Simulation summary

Cd8 S3 Se4 Te1 [R3m] | PET-OMAD-S (machine-learned potential) | G_VRH 14.27 GPa | VRH-averaged elastic modulus E 39.27 GPa | stiffness matrix element C11 76.90 GPa | stiffness matrix element C12 42.74 GPa | stiffness matrix element C13 38.64 GPa | stiffness matrix element C33 80.00 GPa
Cd1 Hg1 Te2 [P-4m2] | GGA-PBEsol (remark: doubtful) | G_VRH 10.84 GPa | VRH-averaged elastic modulus E 29.92 GPa | Hill-averaged Poisson ratio 0.380 | polycrystalline longitudinal sound velocity 2.860 km s⁻¹ | polycrystalline transverse sound velocity 1.258 km s⁻¹ | elastic Debye temperature θD 129.9 K